Crystal & Symmetry & Case & Method & Remark & Isotropic hyperfine constant a(²⁹Si) [MHz] & ²⁹Si anisotropic hyperfine parameter b (with A∥ = a + 2b) [MHz] \\
\hline
4H-SiC & P6₃mc & pair made of an oxygen dopant on a carbon site and a silicon antisite on the carbon site, 4H polytype, charge +1, spin 1/2, on the hexagonal site of C and the quasi-cubic site of C, about Cs symmetry, nucleus: Si with 3 C at 1.87 Å, with the most spin & DD-PBE0 on HSE06 geometries & this charge is never the stable one; the isotropic part lacks core polarization & -360 & -62.4 \\